Simulation summary

When ordered Sn0.5Si0.5O2 (space group I41/amd) is calculated with r2SCAN+rVV10, the calculated direct gap E_g^dir is 3.23 eV.
We ran r2SCAN on Ba1 Pb1 Se2(22-1) surface (space group C2/c) and found that its surface energy γ is 0.28 J m⁻².
When the (100) surface of VTc2Ge (space group Fm-3m) is calculated with r2SCAN+rVV10, the surface energy γ is 3.10 J m⁻².
When Al6 Pd2 Pt1(001) surface (space group I4/mcm) is calculated with the study of adsorption in the RPA (on RPBE's orbitals and structures), the RPA site-preference energy of CO (top minus best other site) is -0.39 eV.
When B4 Fe1 Pr1 (space group I4/mmm) is calculated with r2SCAN, the E_f is -0.46 eV/atom.
When Pd4 Sb7 Si1 (space group R3) is calculated with r2SCAN, the mass per unit volume is 8.08 g/cm³, the atomisation energy per atom is 3.52 eV/atom and the DOS at E_F is 0.355 per eV per atom.
We ran r2SCAN on Ba1 Cu3 Si1(102) surface (space group Pmma) and found that its surface energy γ is 0.82 J m⁻².
When Al3 Ir1 Zr2(02-21) surface (space group R-3m) is calculated with r2SCAN, the work function is 4.02 eV.
When the (110) surface of Cu3AsS4 (space group Pmn21) is calculated with r2SCAN+rVV10, the surface energy γ is 0.43 J m⁻².
When the (100) surface of Cu2O (space group C2/m) is calculated with r2SCAN+U+rVV10, the ionization energy is 5.15 eV. As measured, Cu2O (Pn-3m) has an ionisation energy of 5.4 eV.
When In3 Mg1 Te4 (space group I-42m) is calculated with r2SCAN+rVV10, the E_f is -0.44 eV/atom.
When BiInO3 (bismuth indate) (space group I4/m) is calculated with r2SCAN, the bulk modulus is 44 GPa.
When Mg2 Nb3 O20 Pb4 Sb1 (space group Pc) is calculated with r2SCAN, the mass per unit volume is 7.26 g/cm³, the signed distance to the hull of all other phases (positive above) is 23 meV per atom and the atomisation energy per atom is 5.09 eV/atom.
When Ir (iridium) (space group Fm-3m) is calculated with r2SCAN, the shear elastic modulus is 221 GPa and the elastic modulus is 552 GPa. Experimentally, Ir (fcc, Fm-3m) has a shear modulus of 210 GPa (298 K, annealed) and a Young's modulus of 528 GPa.
When Ca1 Cu2 O4 (space group P42/mmc) is calculated with r2SCAN, the E_f is -1.36 eV/atom.
We ran r2SCAN on ThCo3 (space group Pnma) and found that its shear elastic modulus is 33 GPa and its elastic modulus is 91 GPa.
We ran r2SCAN+rVV10 on Dy2 K1 Li1 Mo4 O16 (space group C2/c) and found that its volume is 12.8 Å3/atom.
When La5 N2 O14 Y1 (space group Cmmm) is calculated with r2SCAN, the mass per unit volume is 4.84 g/cm³ and the atomisation energy per atom is 5.97 eV/atom.
We ran r2SCAN on In2 Rh3 Ti1 (space group Cmmm) and found that its calculated electronic band gap is 0.00 eV.
When Sc4TiN5 (space group I4/mmm) is calculated with r2SCAN, the mass per unit volume is 4.52 g/cm³, the signed distance to the hull of all other phases (positive above) is 15 meV per atom, the atomisation energy per atom is 6.60 eV/atom and the DOS at E_F is 0.15 per eV per atom.
We ran r2SCAN on O4 Sr1 Tl2 (space group Pnma) and found that its mass per unit volume is 9.15 g/cm³, its signed distance to the hull of all other phases (positive above) is -32 meV per atom and its atomisation energy per atom is 3.96 eV/atom.
We ran r2SCAN on Al1 N2 Ti1 (space group P4/mmm) and found that its shear elastic modulus is 203 GPa and its elastic modulus is 490 GPa. Experimentally, Ti0.5Al0.5N (alloy) has a Young's modulus of 450 GPa (film, sputtered coating, approximate value, residual stress -1.5 GPa).
We ran r2SCAN on Hf3Os2InBi (space group I4/mmm) and found that its E_f is -0.51 eV/atom.
We ran GW (G0W0 from r2SCAN) on O48 Po1 Sr16 Ti15 (space group R-3) (start: r²SCAN) and found that its calculated electronic band gap is 2.87 eV.
We ran HSE06 on Cr1 Ga1 O6 Rh2 (space group C2/c) and found that its E_f is -1.50 eV/atom.
We ran r2SCAN on Bi8 Ca1 Y7 (space group Fm-3m) and found that its mass per unit volume is 7.61 g/cm³, its signed distance to the hull of all other phases (positive above) is 8 meV per atom, its atomisation energy per atom is 4.17 eV/atom and its DOS at E_F is 0.16 per eV per atom.
We ran r2SCAN on Cu1 La2 Te1 (space group R-3m) and found that its volume is 31.4 Å3/atom.
We ran HSE06 on a neutral O vacancy in Mg4W3TeO16 (space group P2) and found that its net magnetic moment of the vacancy supercell relative to the pristine supercell is 0.00 μB.
When Al1 Mn10 N20 Si9 (space group P1) is calculated with r2SCAN, the net spin moment is 0.01 μ_B/atom.
When N1 O2 Sm1 Ti1 (space group Pc) is calculated with G0W0 from r2SCAN (remark: 4f levels left out), the minimum direct G0W0 band gap (r2SCAN starting point) is 3.33 eV and the offset of the smallest direct gap above the band gap in G0W0 starting from r2SCAN is 0.14 eV.
We ran r2SCAN on Co7 Ga1 Lu3 Mg1 (space group R3m) and found that its net spin moment is 0.76 μ_B/atom.
We ran r2SCAN on Al4 Co1 Na1(001) surface (space group Pmma) (nonmagnetic calculation) and found that its work function is 2.83 eV.